Simulation summary

Compound  Space group  Theory  Result  lab value
Al(IO₃)₃ (aluminium iodate)  P6₃  r²SCAN  dE_g/dP -37.1 meV/GPa; calculated dE_g/d ln V 1.37 eV; calculated V(∂Eg^dir/∂V) 1.35 eV; bulk modulus −V(∂P/∂V) 36.9 GPa  -
TiNbF₆  I4/mmm  r2SCAN+U  dE_g/dP -12.3 meV/GPa; calculated dE_g/d ln V 1.22 eV; calculated V(∂Eg^dir/∂V) 1.00 eV; relative change in magnetic moment per unit volumetric strain, (dM/M)/(dV/V) 0.05; bulk modulus −V(∂P/∂V) 99.1 GPa  -
CsNaZnS₂  C2/c  r2SCAN+rVV10  dE_g/dP 122 meV/GPa; calculated dE_g/d ln V -4.10 eV; calculated V(∂Eg^dir/∂V) -4.10 eV; bulk modulus −V(∂P/∂V) 33.5 GPa  -
ordered ZnSnAs₀.₅P₁.₅  C2  r²SCAN  dE_g/dP 73.4 meV/GPa; calculated dE_g/d ln V -5.18 eV; calculated V(∂Eg^dir/∂V) -5.18 eV; bulk modulus −V(∂P/∂V) 70.7 GPa  -
Bi₂RuO₆  C2/m  r²SCAN  dE_g/dP -1.6 meV/GPa; calculated dE_g/d ln V 0.18 eV; calculated V(∂Eg^dir/∂V) 0.07 eV; relative change in magnetic moment per unit volumetric strain, (dM/M)/(dV/V) 1.20; bulk modulus −V(∂P/∂V) 107 GPa  -
MnNb₃O₆  C2/m  r2SCAN+U  dE_g/dP -4.6 meV/GPa; calculated dE_g/d ln V 0.89 eV; calculated V(∂Eg^dir/∂V) 3.02 eV; relative change in magnetic moment per unit volumetric strain, (dM/M)/(dV/V) 0.31; bulk modulus −V(∂P/∂V) 193 GPa  -
Ba(PF₆)₂ (barium hexafluorophosphate)  P1  r2SCAN+rVV10  dE_g/dP 79.9 meV/GPa; calculated dE_g/d ln V -1.61 eV; calculated V(∂Eg^dir/∂V) -1.91 eV; bulk modulus −V(∂P/∂V) 20.2 GPa  -
AgVF₅  C2/c  r2SCAN+U  dE_g/dP 78.3 meV/GPa; calculated dE_g/d ln V -1.16 eV; calculated V(∂Eg^dir/∂V) -1.31 eV; relative change in magnetic moment per unit volumetric strain, (dM/M)/(dV/V) -0.13; bulk modulus −V(∂P/∂V) 14.8 GPa  -
LaInOSe2  Aem2  r²SCAN  dE_g/dP -78.6 meV/GPa; calculated dE_g/d ln V 4.87 eV; calculated V(∂Eg^dir/∂V) 4.51 eV; bulk modulus −V(∂P/∂V) 61.9 GPa  -
CuAl3Se5  P1  r²SCAN  dE_g/dP 92.3 meV/GPa; calculated dE_g/d ln V -4.20 eV; calculated V(∂Eg^dir/∂V) -4.20 eV; bulk modulus −V(∂P/∂V) 45.5 GPa  -
antifluorite dimagnesium stannide  -  r²SCAN  dE_g/dP 38.3 meV/GPa; calculated dE_g/d ln V -1.77 eV; bulk modulus −V(∂P/∂V) 46.1 GPa  bulk modulus 41.3 GPa (Voigt average from measured stiffnesses)
SrGe₂S₅  Fd-3m  r2SCAN+rVV10  dE_g/dP -52.0 meV/GPa; calculated dE_g/d ln V 1.95 eV; calculated V(∂Eg^dir/∂V) 1.95 eV; bulk modulus −V(∂P/∂V) 37.5 GPa  -